Formula	Symmetry	Method	Result
Ti4AsTe5	C2/m	r²SCAN	Ti–As nearest-neighbor distance 2.49 Å; Ti–Te nearest-neighbor distance 2.75 Å
ordered Mg0.75Hg0.25	R32	r²SCAN	Mg–Hg nearest-neighbor distance 2.79 Å; smallest magnesium–magnesium separation d_min 2.95 Å